* H interstitial near the amorphous SiO₂/amorphous InGaZnO₄ interface, 1.0 Å into the amorphous InGaZnO4 from interface 1, bonded to 1 O at charge +1, bonded to 2 Ga at charge -1: HISS (remark: one site in one model; shallow levels aren't counted) stable defect charge from VBM to CBM of amorphous InGaZnO₄ 1 e